Computed values

TM gives MgSi$_{2}$ (R$\bar{3}$m) (cell parameters taken from MgGe$_{2}$) a density of states within about 0.2 eV of the Fermi level of 0.284 states/eV per atom and a mean Fermi velocity of 7.076 10⁵ m/s. DFT-LDA gives MgPtSn (F$\bar{4}$3m) a density of states within about 0.2 eV of the Fermi level of 0.418 states/eV per atom, a mean Fermi velocity of 9.808 10⁵ m/s, a shear modulus (Hill average) of 32.11 GPa, a Young's modulus (Hill average) of 87.01 GPa, an elastic constant C11 of 145.8 GPa and an elastic constant C12 of 77.17 GPa. rev-vdW-DF2 predicts that NbMoS$_{3}$Se (P3m1) (uniaxial [11$\bar{2}$0] strain of +0.75%) has a density of states within about 0.2 eV of the Fermi level of 0.505 states/eV per atom, an energy relative to the unstrained cell of 0.554 meV/atom and a uniaxial stress, positive in tension of 1.183 GPa. DFT (r2SCAN) predicts that fluorite-type cobalt disilicide (uniaxial [111] strain of -2%) has a density of states within about 0.2 eV of the Fermi level of 0.321 states/eV per atom, a mean Fermi velocity of 7.829 10⁵ m/s, a Drude plasma energy (mean over directions) of 6.574 eV, a Drude plasma energy (in the basal plane) of 6.544 eV, a Drude plasma energy (along c) of 6.633 eV and a resistivity times mean free path, ρλ (mean over directions) of 9.325 10⁻¹⁶ Ω m². As measured, unstrained CoSi2 (Fm-3m) has a plasma energy of 5.8 eV (optical). AM05 predicts that L11 AuCu has a density of states within about 0.2 eV of the Fermi level of 0.306 states/eV per atom, a mean Fermi velocity of 11.22 10⁵ m/s, a Drude plasma energy (mean over directions) of 8.607 eV, a Drude plasma energy (in the basal plane) of 8.672 eV, a Drude plasma energy (along c) of 8.478 eV and a resistivity times mean free path, ρλ (mean over directions) of 7.738 10⁻¹⁶ Ω m². DFT (PBEsol) gives W$_{4}$Ag (I4/m) (remark: doubtful: the average over energy may be far from the value at the Fermi level itself, and can even change the other way) a density of states within about 0.2 eV of the Fermi level of 0.755 states/eV per atom. DFT (r2SCAN) gives In7Sn2 (P-31m) (-0.8% biaxial strain in the (11-20) plane) (remark: doubtful) a density of states within about 0.2 eV of the Fermi level of 0.439 states/eV per atom. N12-SX gives Ti$_{2}$TaSi$_{6}$ (C222) a density of states within about 0.2 eV of the Fermi level of 0.217 states/eV per atom. WC gives PtNiGeSi (Pmm2) (at 5 GPa) a density of states within about 0.2 eV of the Fermi level of 0.241 states/eV per atom and a mean Fermi velocity of 6.184 10⁵ m/s. DFT (PBEsol) gives Hg$_{2}$GaAl (C2/m) (cell parameters taken from Zn$_{2}$GaAl) a density of states within about 0.2 eV of the Fermi level of 0.303 states/eV per atom and a mean Fermi velocity of 12.57 10⁵ m/s. DFT-LDA gives Sr$_{2}$Au (Fm$\bar{3}$m) a density of states within about 0.2 eV of the Fermi level of 0.987 states/eV per atom, a mean Fermi velocity of 3.886 10⁵ m/s, a shear modulus (Hill average) of 8.33 GPa, a Young's modulus (Hill average) of 22.95 GPa, an elastic constant C11 of 61.66 GPa and an elastic constant C12 of 15.74 GPa. OFR2 predicts that Pt$_{3}$Si (Pm$\bar{3}$m) has a density of states within about 0.2 eV of the Fermi level of 0.365 states/eV per atom and a mean Fermi velocity of 3.289 10⁵ m/s.